First-principles data

rev-vdW-DF2 run on H-terminated Ge(100)-(2×1) (one H per dimer atom), band of the symmetric C-H stretch of CH3 bonded to N (6 modes per cell) at the reacting site after the step Ge-H* + Hf(NMe2)4 → Ge-Hf(NMe2)3* + HNMe2, 1.3 nm² supercell (remark: not checked against measurements; the product may have lower forms) finished: infrared intensity (per cell, field normal to the surface) = 75 km/mol
rev-vdW-DF2 run on Cu self-diffusion along the coincidence interface of Cu(111) with two sheets of graphene, near-coincidence match of 12:13 surface cells, in-plane rotation 16.1°, misfit accommodated by straining graphene -1.5% and -1.5% (remark: the same calculation in r2SCAN missed its lab check; an idealized interface) finished: migration barrier of the Cu vacancy (along [-101]) = 0.57 eV, migration barrier of the Cu vacancy (along [1-21]) = 0.57 eV, migration barrier of the Cu self-interstitial (along [-101]) = 0.04 eV, migration barrier of the Cu self-interstitial (along [1-21]) = 0.04 eV
ωB97M-V//ωB97X-D3(BJ) run on gaseous VI4, name: vanadium tetraiodide (remark: not checked against measurements; unsure, as CCSD(T) disagrees; probably a little low, as the bonds to iodine come out too short) finished: vertical electron affinity = 4.04 eV, anion vertical detachment energy = 4.62 eV
RPBE//rev-vdW-DF2 run on RuOCp adsorbed on Ru(10-11) (remark: the same calculation in rev-vdW-DF2 missed its lab check) finished: formation energy (against Ru(s), CH4(g), H2O(g) and H2(g)) = 5.86 eV
PBEsol ΔSCF on r2SCAN+rVV10 geometries run on pristine cobalt (0001) substrate, C atom (in C6H6N; bonded to H and 2 C; one of 2 alike) of the adsorbed product of the step aniline → NHPh* + H* (aniline dissociates at a bond to H), at a coverage of 1.19/nm² (remark: its lab check passed, but had no case like this; the product may have lower forms) finished: core-level C 1s binding energy (from the Fermi level, calibrated to one measured line) = 284.67 eV
r2SCAN-D4//ωB97X-D3(BJ) run on the gas-phase dissociative electron attachment e⁻ + BH(OH2) → B(OH2)⁻ (as loosely held pieces) + H (remark: not checked against measurements; a structure keeps a stray imaginary mode; the neutral has a lower form) finished: thermochemical threshold energy at 0 K = -2.17 eV
r2SCAN+rVV10 run on bare Cu(111), tricarbonyl(1,3-cyclohexadiene)ruthenium adsorbed, 0.88 nm² cell (remark: a lower, reacted state exists) finished: change in the cell's dipole moment on adsorption (positive if its positive end points outward) = 0.62 e Å, change in work function on adsorption = -1.26 eV, zero-point correction to the adsorption energy = -0.04 eV, harmonic entropy of adsorption (250 °C, 1 bar) = -201 J/(mol K)
DFT-HSE06 run on unsaturated bond on a Ga atom bonded to three As atoms, close to the interface of Al2O3 on In0.5Ga0.5As(110), d = 0.8 Å from interface 2 into In0.5Ga0.5As, lower In0.5Ga0.5As(110)/Al2O3 interface (remark: one site in one model) finished: net spin moment (charge state -1) = 0.00 μB, length of the Ga atom's shortest bond, to As (charge state -1) = 2.641 Å, intrinsic atomic orbital (IAO) charge of the Ga atom (charge state -1) = -0.11 e
ωB97M-V//r2SCAN+rVV10 run on amorphous Ta2O5 with 4.7 OH per nm², reaction O-H* + AlMe2Cl → O-AlMeCl* + CH4 (first ligand exchange), 1.27 nm² cell (remark: not checked against measurements; includes a rearrangement after desorption; one patch of a glass that a learned potential made) finished: desorption energy of the gaseous product = -0.70 eV
PBE0-D3(BJ) on r2SCAN+rVV10 geometries run on Si27C18O45H54 supercell representing low-k OSG (SiCOH) with 2 terminal methyls per 3 Si, reaction Si-CH3 + HCl → Si-Cl + CH4 of one molecule with one Si-CH3 bond, at the bond with the lowest TS energy found (remark: barely checked against measurements; the glass is a bond-switching model; probably about 0.2 eV too low, to judge by coupled cluster on molecules) finished: activation barrier (from the molecule's lowest state beside the bond) = 1.70 eV
DFT-r2SCAN run on (-121) twinning interface in monoclinic ZrO2 (remark: from thin grains and few k-points, so it can be tenths of an eV off; the two grains' band edges are offset, which narrows the gap; a lower structure may exist) finished: highest occupied level relative to the bulk valence band maximum = 0.02 eV, lowest empty level relative to the bulk conduction band minimum = 0.13 eV
transition-state theory on rev-vdW-DF2//r2SCAN+rVV10 run on amorphous HfO2 with 6.7 OH per nm², reaction [C5H7O2]* + HfCl4 → Cl* + [C5H7O2]HfCl3* at a full inhibitor layer of acetylacetone (enol) (bound by Hacac + OH* → C5H7O2* + H2O; 3.3 per nm²), 1.19 nm² cell, gas at 10 Pa (remark: not checked against measurements; from a constrained structure, not a true saddle; one patch of a glass that a learned potential made; the top may be a constrained point on the way into the layer; with estimated vibrations) finished: Arrhenius activation energy of the reaction from the adsorbed state (250 °C) = 0.20 eV, log10 of the rate constant of the reaction from the adsorbed state in s⁻¹ (250 °C) = 11.5, log10 of the forward rate per site in s⁻¹, ignoring the reverse reaction (250 °C) = 0.5
rev-vdW-DF2 run on CH3C(O)CCCH2 adsorbate on Ru/Si-terminated RuSi(110) in the CsCl structure finished: net Bader charge on the adsorbate = -1.69 e, work function change on adsorption (one adsorbate per 0.97 nm²) = -0.74 eV, highest harmonic wavenumber of the adsorbate = 3054 cm-1
r2SCAN+rVV10//rev-vdW-DF2 run on surface reaction MoO(HCl)NCl3(ads) → MoONCl3(ads) + HCl(ads) on Mo/N-terminated β-Mo2N(001) (remark: the same calculation in rev-vdW-DF2 missed its lab check; only an estimate, as no saddle converged) finished: activation barrier from the adsorbed reactant = 0.30 eV
r2SCAN+rVV10 run on wz-Ga0.75Sc0.25N with a cation-site Lu concentration of 2.08%, fully relaxed, single Ga35Sc12LuN48 SQS finished: mean Born effective charge of N (perpendicular to c) = -2.78 e, mean Born effective charge of N (along c) = -2.93 e
HSE06-D3(BJ)//r2SCAN+rVV10 run on clean In2O3(111) surface of the bixbyite phase, reaction InCl3(NMe3)* + 3 H* (on O) → In vacancy holding 3 H + InCl3(NMe3)(g) at a top In atom (originally bonded to 5 O), surface unit cell of 1.78 nm² (remark: not checked against measurements; a state may be metastable; the last uptake includes an O atom's return to its site) finished: desorption energy of the etch product = 2.65 eV